PbCl₄ (space group C2/c, no. 15), pressure: 3 GPa
functional: GW (G₀W₀@HSE06)
calculated electronic band gap: 3.64 eV

Mo₄W₃Nb₂ (space group P-3m1, no. 164), biaxial ε∥ = -0.5%, (0001) plane
functional: r2SCAN
atomic volume: 16.1 A^3/atom

TeSe₂ (space group R-3m, no. 166), uniaxially strained by +1.5% along [1-100]
functional: rev-vdW-DF2
atomic volume: 28.0 A^3/atom

ordered Cd₀.₆Mg₀.₄S₀.₈Te₀.₂ (space group R3m, no. 160)
functional: HSE06
atomic volume: 26.3 A^3/atom

K2NaLuF6 (space group I4/m), on the lattice of Rb2NaLuF6
functional: r2SCAN
average nearest-neighbor distance: 2.274 Å
average K-site bond length (12 nearest neighbors): 3.111 Å

Rb2CdO2 (space group I4/mmm)
functional: r2SCAN
lowest q = 0 optical phonon frequency ν_opt (minus sign if imaginary): 57.26 cm^-1
isotropic average of the lattice thermal conductivity tensor at 300 K: 2.281 W/mK
basal-plane (⊥ c) lattice thermal conductivity at T = 300 K: 1.780 W/mK
c-axis component of the lattice thermal conductivity tensor at 300 K: 3.284 W/mK
κl,avg (300 K, no isotope scattering): 2.298 W/mK

Ga4GeO4 (space group I-4)
functional: PBEsol
effective mass of electrons: 0.13 m_e

Al₂ZnHf (space group P4/mmm, no. 123)
functional: r2SCAN
formation energy per atom: -0.42 eV per atom

PtRuZrSc (space group F-43m, no. 216), biaxial ε∥ = +1%, (001) plane
functional: HSE06
atomic volume: 17.3 A^3/atom

CuBa₂O₃ (space group Immm, no. 71), uniaxially strained by -0.5% along [001]
functional: r2SCAN
atomic volume: 17.0 A^3/atom

Al₄MgSr (space group P6/mmm, no. 191), uniaxially strained by +1% along [11-20]
functional: PET-MAD-S 1.6 (machine-learned potential)
strain energy per atom: 0.493 meV atom⁻¹
σ (uniaxial, tension positive): 0.711 GPa

TiS₂ (space group Pca2₁, no. 29)
functional: MACE-MPA-0 (machine-learned potential)
formation energy per atom: -1.10 eV per atom
measured: TiS2 (P-3m1): formation enthalpy = -400.8 kJ/mol (298.15 K)

Al2SnO5 (space group Cmcm)
functional: r2SCAN
effective mass of electrons: 0.40 m_e

Co₂VTaSb₂ (space group P-4m2, no. 115)
functional: TM
D(E) averaged from about 0.2 eV below to about 0.2 eV above EF: 0.691 states/eV per atom
spin polarization around the Fermi energy: 89.26 %
maximum spin magnetic moment on a single atom: 1.717 μB

InAl₂Co₄Ge (space group Pmmm, no. 47)
functional: PBEsol
formation energy per atom: -0.29 eV per atom

SnCd3S2Se2 (space group R3m)
functional: r²SCAN+rVV10
atomic volume: 22.3 A^3/atom

MnFePdGa (space group F-43m)
functional: PBEsol
total magnetic moment per atom: 1.02 μB/atom

K₂CsI₃ (space group P-3m1, no. 164)
functional: vdW-DF
atomic volume: 50.9 A^3/atom

Ti3Cu4 (space group I4/mmm), +2% biaxial strain in the (001) plane
functional: BLYP
calculated electronic band gap: 0.00 eV

Ga₂PtRh₃ (space group P-3m1, no. 164), fixed Rh₃NiGa₂ cell
functional: r2SCAN
average nearest-neighbor distance: 2.503 Å
average Pt-site bond length (14 nearest neighbors): 2.738 Å

tetragonal MoSrO₄, biaxial ε∥ = -0.75%, (001) plane
functional: r2SCAN
static dielectric constant κ: 9.2
measured: unstrained MoSrO4 (I41/a): static permittivity = 9.49 (ceramic, microwave frequency)

Cu₂Ge₃O₈ (space group C2/m, no. 12)
functional: HSE06
remark: not the ground state
formation energy per atom: -1.35 eV per atom

ordered Ba₀.₅Sr₀.₅SnSe₂ (space group P2/m, no. 10)
functional: OFR2
formation energy per atom: -1.25 eV per atom

omega-phase Ti
functional: r2SCAN
a-axis lattice constant: 4.568 Å
c: 2.824 Å
theoretical density: 4.672 g/cm³
average nearest-neighbor distance: 2.700 Å
measured: a = 4.625, c = 2.813 Å (ω, hP2, metastable, decompressed); Ti (hcp, P63/mmc): density = 4.507 g/cm³ (293 K)

BeCd3S2Se2 (space group R3m), +1% biaxial strain in the (10-10) plane, other dimensions held
functional: r2SCAN
remark: without LO-TO splitting
highest phonon wavenumber at q = 0 (without LO–TO splitting): 580 cm^-1

Al₄GaN₂As₃ (space group I-4m2, no. 119)
functional: PET-OMat-S (machine-learned potential)
compression modulus: 94 GPa

B19 PdTi
functional: optB88-vdW
remark: without LO-TO splitting
highest phonon wavenumber at q = 0 (without LO–TO splitting): 244 cm^-1

Zn₆CdSnSe₈ (space group P-42m, no. 111)
functional: PBEsol
remark: without LO-TO splitting
highest phonon wavenumber at q = 0 (without LO–TO splitting): 219 cm^-1

anti-ReO3 Cu₃N, biaxial ε∥ = +1.6%, (110) plane
functional: r2SCAN
lowest q = 0 optical phonon frequency ν_opt (minus sign if imaginary): 88.41 cm^-1

CaLaPt2As2 (space group P-3m1)
functional: optB88-vdW
atomic volume: 22.5 A^3/atom

BiRbS₂ (space group R3m, no. 160)
functional: DD-r²SCANH
calculated minimum direct energy gap: 2.650 eV

1T-HfSe2 (space group P-3m1), -1% uniaxial strain along [0001]
functional: SCAN+rVV10
atomic volume: 24.8 A^3/atom